Formula	Symmetry	Method	Plasma frequency [eV]	Rms Fermi velocity [×10⁵ m/s]	Resistivity times mean free path [×10⁻¹⁶ Ω m²]	Lowest plasma frequency [eV]	Highest plasma frequency [eV]	Resistivity times mean free path along best axis [×10⁻¹⁶ Ω m²]
hexagonal Mn3SiTa2	P63/mmc, hexagonal	r²SCAN	2.53	2.10	17.9	2.37	2.60	16.6